transition-state theory on ωB97M-V//r²SCAN+rVV10 with a CCSD(T) cluster correction run on OH/H-terminated Si0.5Ge0.5(100), OH on the dimer Si and H on the dimer Ge, alternating sides along the row, reaction O-H* + ZnEt2 → O-ZnEt* + C2H6 (first ligand exchange), 1.22 nm² cell (remark: r2SCAN+rVV10 missed its lab check on barriers; one random arrangement of the alloy) finished: log10 of the rate of crossing the barrier in s⁻¹ (from the gas at 1 Torr, per free site, 100 °C) = -1.2, log10 of the rate of crossing the barrier in s⁻¹ (from the gas at 1 Torr, per free site, 200 °C) = -1.0, log10 of the rate of crossing the barrier in s⁻¹ (from the gas at 1 Torr, per free site, 300 °C) = -0.8, log10 of the rate of crossing the barrier in s⁻¹ (from the gas at 1 Torr, per free site, 400 °C) = -0.7, log10 of the rate constant of crossing the barrier in s⁻¹ (from the adsorbed state, 100 °C) = 1.3, log10 of the rate constant of crossing the barrier in s⁻¹ (from the adsorbed state, 200 °C) = 3.7
transition-state theory on HSE06-D3(BJ)//r²SCAN+rVV10 run on Ge(111), with one H on each top Ge atom, etch step (*Ge)SiH(OH)2 + HF(g) → *GeH + SiHF(OH)2(g) (HF breaking the last Si-Ge back bond), 1.25 nm² cell (remark: r2SCAN+rVV10 missed its lab check on barriers) finished: log10 of the rate of crossing the barrier in s⁻¹ (from the gas at 1 Torr, per free site, 25 °C) = -16.2, log10 of the rate of crossing the barrier in s⁻¹ (from the gas at 1 Torr, per free site, 250 °C) = -8.1, log10 of the rate of crossing the barrier in s⁻¹ (from the gas at 1 Torr, per free site, 600 °C) = -3.8, log10 of the rate constant of crossing the barrier in s⁻¹ (from the adsorbed state, 25 °C) = -12.5, log10 of the rate constant of crossing the barrier in s⁻¹ (from the adsorbed state, 250 °C) = -1.7, log10 of the rate constant of crossing the barrier in s⁻¹ (from the adsorbed state, 600 °C) = 4.1